vdW-DF2 gives SiH2(NEt2)2 adsorbed on bare TiN(111), ending in Ti (coverage 0.68 per nm², intact) (remark: at best metastable, as a reacted form is lower in r2SCAN+rVV10) a shortest interfacial Si-Ti bond, adsorbate Si to substrate Ti of 2.59 Å.